Simulation summary

## tetragonal Ag2MgSiS4 (I-4, No. 82), H_{i} center, under the most favorable growth conditions for the defect
r2SCAN with HSE06 band edges results
formation energy (charge +1, Fermi level at VBM): 0.22 eV
formation energy (charge -1, Fermi level at VBM): 3.82 eV

## orthorhombic BiInO3 (Pnma, No. 62), (001) slab, outermost layer 2 O, subsurface O
r²SCAN results
directionally averaged tensile surface stress: 0.2 N/m

## tetragonal BaZnSbF (P4/nmm, No. 129), (100) slab, outermost layer BaZnSbF, subsurface BaZnSbF
r²SCAN results
directionally averaged tensile surface stress: 0.4 N/m

## tetragonal ScGeSbO6 (P42nm, No. 102), Ge_{Sc} center, under the most favorable growth conditions for the defect
r2SCAN with HSE06 band edges results
remark: further charges may be stable
formation energy (charge +1, Fermi level at VBM): -2.47 eV

## monoclinic ZrO2, Ti_{Zr}-V_{Zr}
r²SCAN results
remark: the host may rearrange around Ti_Zr–v_Zr(0); Ti_Zr–v_Zr can rearrange into a lower defect
metastable acceptor level (-1/0) above E_v: 1.17 eV

## rhombohedral Ba3In4O9 (R32, No. 155), V_{O} center, on the 9d position, fractional coordinates 0.46, 0, 0
r2SCAN with HSE06 band edges results
remark: further charges may be stable; The perfect crystal gains by a distortion that a defect or a carrier set off in another calculation, so it is probably unstable at 0 K, and these numbers are for the undistorted form
emission linewidth at 300 K for hole capture by the +1 charge state: 0.55 eV

## HfSiO4 (I41/amd), Ti on Hf's site next to Y on Hf's site
PBE0 results
donor level (0/+1) above E_v: 0.81 eV
acceptor level (-1/0) above E_v: 0.87 eV
double acceptor level (-2/-1) above E_v: 4.52 eV
triple acceptor level (-3/-2) above E_v: 7.10 eV

## orthorhombic HfNTe (Pmmn, No. 59)
r2SCAN+rVV10 results
E_exf per unit area: 17.6 meV/Å²
layer exfoliation energy (ΔE_exf): 41 meV atom⁻¹
density of states D(E_F) of the free-standing layer: 0.26 per eV per atom
Φ_monolayer: 5.74 eV
monolayer thickness between outermost atomic centers: 6.75 angstrom

## NbRuB (Pmma), (100) surface, ending in half a plane of Ru over B and, on the other side, ending in half a plane of Ru over NbRuB
r²SCAN results
average surface energy: 3.12 J/m²
average isotropic surface stress (positive = tensile): 2.3 N/m

## monoclinic Sr3Al2Ge4 (C2/m, No. 12), (100) slab, outermost layer Sr, subsurface SrGe
r²SCAN results
vacuum work function: 2.9 eV

## monoclinic ZnSO4·H2O (C2/c, No. 15), (011) slab, outermost layer O, subsurface 2 O
r²SCAN results
change in distance of the outermost O atoms from the slab midplane on relaxation: -0.10 angstrom

## La2CuSbS6 (P21/c), (001) surface, ending in half a plane of S over CuSb and, on the other side, ending in half a plane of S over La2S2
r²SCAN results
average surface energy: 0.52 J/m²
average isotropic surface stress (positive = tensile): 0.0 N/m

## monoclinic Y(CN2)F (P21/m, No. 11), V_{N} center, 2e (0.56, 0.25, 0.78), μ_i from equilibrium with the host's decomposition phases
r2SCAN with HSE06 band edges results
remark: further charges may be stable
ΔH_f (E_F = E_VBM + E_g/2): 1.60 eV

## claudetite II (As2O3) (P21/c), (001) surface, ending in AsO over AsO and O, from the bulk band edges
HSE results
ionisation energy: 6.5 eV

## tetragonal Ni15CuAl4 (P4/mmm, No. 123), V_{Cu} (q = 0) center, Cu-rich limit
r²SCAN results
energy of formation with atoms fixed at their unrelaxed positions: 1.62 eV
change in total magnetic moment: 0.6 μ_B

## cubic Y(BH4)3 (Fm-3c, No. 226), Zr_{Y} center
r2SCAN with HSE06 band edges results
remark: further charges may be stable
number of unpaired spins in charge state +1: 0.00
number of unpaired spins in charge state 0: 1
number of unpaired spins in charge state -1: 2